1. ZrWRe₂N₆ [R3]: r2SCAN meta-GGA magnetization M 0.00 μB/atom
2. TlCuO [Cmcm]: r2SCAN+U magnetization M 0.00 μB/atom
3. CeVO4 [I41/amd]: r2SCAN+U magnetization M 0.00 μB/atom
4. ZnSb₂Te [R3m]: HSE06 hybrid DFT magnetization M 0.00 μB/atom
5. carbon diselenide [I4̄2d]: r2SCAN+rVV10 magnetization M 0.00 μB/atom
6. ordered Mg₀.₂Zn₀.₈O [Cmc2₁]: r2SCAN meta-GGA magnetization M 0.00 μB/atom
7. Ca₄BiO₃ [P6₃/mmc]: rev-vdW-DF2 magnetization M 0.00 μB/atom
8. TlCaF₃ [R3c]: r2SCAN meta-GGA magnetization M 0.00 μB/atom
9. Ca₃HgTi₄O₁₂ [P4₂mc]: r2SCANh magnetization M 0.00 μB/atom
10. Cu₄TiSe₄ [P4̄3m]: HSE06 hybrid DFT magnetization M 0.00 μB/atom
11. Sc4NbV3Ir8Sb8 [P-4]: r2SCAN meta-GGA magnetization M 0.00 μB/atom
12. Li₃Ag₂F₄ [P3m1]: r2SCAN meta-GGA magnetization M 0.00 μB/atom
13. Sc₂SeS₂ [Immm]: r2SCAN+rVV10 magnetization M 0.00 μB/atom
14. Al₂Si₂O₇ [Pmn2₁]: HSE06 hybrid DFT magnetization M 0.00 μB/atom
15. Os5Al3 [P4/mmm]: r2SCAN meta-GGA magnetization M 0.00 μB/atom
16. MgTeSe [Pmn2₁]: optB86b-vdW magnetization M 0.00 μB/atom